Computed values

* the gas-phase protolysis Ta(CH3)3Cl2 + HBr → Ta(CH3)2BrCl2 + CH4: ωB97X-D3(BJ) r(Ta–Br) for the bond formed in the first product 2.43 Å, MBO of the newly formed Ta–Br bond in product 1 1.14, Hirshfeld atomic charge of tantalum in product 1 0.62 e, distance between the newly bonded H and C atoms in the second product 1.10 Å, BO_Mayer(H–C) of the new bond in product 2 1.00
* transition state for conversion of Ta(NH$_2$)Br$_4$ and NH$_3$ into Ta(NH$_2$)$_2$Br$_3$ and HBr by homogeneous vapor-phase protonolysis, step 2 of 2 along the singlet reaction coordinate: ωB97X-D3(BJ) tantalum–bromine distance for the bond that the reaction cleaves 4.16 Å, Ta-Br MBO (bond broken on reaction) 0.06, hydrogen–nitrogen distance for the bond that the reaction cleaves 1.41 Å, H-N MBO (bond broken on reaction) 0.31, Ta–N distance (bond formed in the reaction) 2.08 Å, Ta-N Mayer bond order (bond formed by the reaction) 0.88